| Formula | System | Theory | Remark | Vacancy formation energy (relative to O2 at 0 K, uncorrected) [eV] |
|---|---|---|---|---|
| polar Pca2_1 ZrO2(111) slab between the (0001) faces of two ruthenium electrodes shorted together | 6 cation planes thick, hcp Ru strained to fit the film, abrupt single-domain model, polarization counted from cubic fluorite, polarized from bottom to top, with one O vacancy just under cation plane 2 from the bottom (by its place in the cubic fluorite), on a site that is fourfold in the bulk, one per 46 Å², neutral cell | PBEsol on r²SCAN+rVV10 geometries | not checked against measurements; includes a local reversal of the film's polarization; the defect may be spread over several sites | 5.03 |